Task: estimate the r2SCAN+D3(BJ)-ATM result for NbRu5Al4 in P4/mmm.
Answer: V/N 13.7 A^3/atom

Q: What does HISS give for Mg at the Ti position (site 1 of 2) in Al$_{3}$Ti in I4/mmm (25% Mg doping)?
A: The density of states N(E) averaged over approximately E$_{F}$ ± 0.4 eV is 0.323 states/eV per atom.